Calculated properties

At the HSE06 ΔSCF on r2SCAN+rVV10 geometries level, an O atom (in a molecule with no bond to the surface; bonded to H and C; donating an H bond to O) of intact adsorbed 2,2,6,6-tetramethyl-3,5-heptanedione (enol) on α-cristobalite SiO2(101) with 2.4 OSiMe3 and 2.4 OH per nm² (coverage 0.61 per nm²) (remark: not checked against measurements; one of several forms of this termination) shows a core-level O 1s binding-energy shift (relative to O bonded to H and C in gaseous Hthd) of 0.00 eV.

At the PBEsol ΔSCF on r2SCAN+rVV10 geometries level, an O atom (in C3CoNO4; bonded to C and Co) of reacted Co(CO)3(NO) (split into C2CoNO3 (on Ir) and CO (on Ir and O)) on O-covered Ir(111) (0.25 ML, fcc sites, 2×2) (coverage 0.98 per nm²) (remark: not checked against measurements; other products may be lower) shows a BE(O 1s) + Φ(adsorbate-free surface) − BE(O 1s, O bonded to C in Co(CO)3(NO) gas) of -3.42 eV.

According to HSE06 ΔSCF on r2SCAN geometries, an O atom (neighbours Ga at 2.00 Å (which has 4 O), In at 2.15 Å (5 O), In at 2.24 Å (6 O), In at 2.39 Å (6 O); 2.19 Å from the defect) at an O vacancy (charge +2; the missing O was bonded to 1 In and 3 Ga; nearest metals Ga at 2.2 Å, Ga at 2.3 Å, Ga at 2.3 Å, In at 2.7 Å and Ga at 3.0 Å) in amorphous oxide of In and Ga in the atomic ratio 1:1 (remark: not checked against measurements; a learned potential made the glass; without the cell's charged background, about 0.2 eV higher per unit of positive charge) has an O 1s core-level binding energy shift relative to the O average in the defect-free film of 0.24 eV.

According to HSE06 ΔSCF on r2SCAN+rVV10 geometries, a surface O atom (bonded to H and 2 La; accepting an H bond from O; level with the adsorbate-free surface's top heavy atom) beside the adsorbed product of the step O-H* + O-AlEt2* → (O)2AlEt* + C2H6 (earlier: AlEt3 monomer binds at O-H and loses Et as C2H6) on (0001)-oriented hexagonal La2O3 with a hydroxylated surface carrying 10.0 OH sites per nm² (coverage 0.83 per nm²) (remark: its lab check passed, but had no case like this; one of several forms of this termination; the surface is metastable, as it has a lower form; the substrate's O line converged slowly; the product may have lower forms; a little less sure, as it converged slowly) has an O 1s binding energy shift relative to the substrate peak of 2.20 eV.

At the LAK ΔSCF on r2SCAN geometries level, an O atom (neighbours Ga at 1.85 Å (which has 4 O), Ga at 1.90 Å (4 O), Ga at 1.92 Å (5 O); 3.09 Å from the defect) at an O vacancy holding one H (charge -1; as H on metal; the missing O was bonded to 3 Ga; nearest metals Ga at 1.8 Å, Ga at 1.8 Å, Ga at 2.6 Å, Ga at 3.4 Å and Ga at 3.5 Å) in amorphous oxide of In and Ga in the atomic ratio 1:5 (remark: not checked against measurements; a learned potential made the glass; metals trap two of the electrons, and in HSE06 such forms are almost never as stable as charge +1; includes a lasting rearrangement of the glass; without the cell's charged background, about 0.2 eV higher per unit of positive charge) shows an O 1s core-level binding energy shift relative to the O average in the defect-free film of -0.13 eV.

According to r2SCAN ΔSCF, an O atom (neighbours Zn at 1.93 Å (which has 3 O), Zn at 1.96 Å (4 O), Zn at 1.97 Å (4 O), Zn at 2.13 Å (5 O); 2.8 Å from the defect) at an O vacancy holding two H (charge 0; as two H on metals; the missing O was bonded to 1 In, 1 Ga and 2 Zn; nearest metals Ga at 1.8 Å, Zn at 2.1 Å, In at 2.4 Å, Zn at 2.6 Å and Ga at 3.3 Å) in amorphous In-Ga-Zn-O (In:Ga:Zn = 1:1:4) (remark: not checked against measurements; a learned potential made the glass) has an O 1s core-level binding energy shift relative to the O average in the defect-free film of -0.01 eV.

According to LAK ΔSCF on r2SCAN geometries, an O atom (neighbours Zn at 1.89 Å (which has 4 O), Zn at 1.95 Å (4 O), Zn at 1.97 Å (4 O), Zn at 2.07 Å (4 O); 3.86 Å from the defect) at an O vacancy (charge 0; the missing O was bonded to 2 In and 2 Zn; nearest metals In at 1.5 Å, Zn at 2.0 Å, In at 2.5 Å, Zn at 2.5 Å and Zn at 3.3 Å) in amorphous oxide of In and Zn in the atomic ratio 1:5 (remark: not checked against measurements; a learned potential made the glass; includes a lasting rearrangement of the glass) has an O 1s core-level binding energy shift relative to the O average in the defect-free film of -0.05 eV.

At the HSE06 ΔSCF level, an O atom (bonded to 2 Ge at 1.74 to 1.80 Å with an angle of 167°; 1.8 Å from the defect's centre; 0.5 Å into the Ge from the interface) at a Ge dangling bond (backed by two Ge and one O) (charge -1; 0.3 Å into the Ge from the interface) in a stack of GeO2 on (001) germanium (remark: atoms' shifts narrowly missed their lab check; one small model of the interface; includes this model's interface dipole) shows an EB − ⟨EB⟩ for O 1s (average taken inside the amorphous GeO2 without the defect) of -2.19 eV.